VCo<sub>3</sub>Al<sub>2</sub> (No. 123), ε_[001] = -2.4%, uniaxial / PBEsol / mean transverse strain 1.001 %
ordered AlP<sub>0.5</sub>Sb<sub>0.5</sub> (No. 160), ε_[0001] = +0.75%, uniaxial / HSE06 / mean transverse strain -0.159 %
Si3Ge2Sn (I-4m2), -2.4% uniaxial strain along [001] / r2SCAN / mean transverse strain 0.697 %
MoAlB4 (P6/mmm), -2.4% uniaxial strain along [1-100] / PBEsol / mean transverse strain 0.476 %
As5P3 (P3m1), +3% uniaxial strain along [11-20] / r2SCAN+D3(BJ) / mean transverse strain -0.850 %
Sr2MnO2Cl2 (I4/mmm), -1.6% uniaxial strain along [001] / r2SCAN / mean transverse strain 0.233 %
VPd<sub>7</sub> (No. 139), ε_[110] = +2%, uniaxial / r2SCAN / mean transverse strain -0.645 %
hexagonal perovskite Ba<sub>5</sub>Ta<sub>4</sub>O<sub>15</sub>, ε_[1-100] = +0.8%, uniaxial / HSE06 / mean transverse strain -0.215 %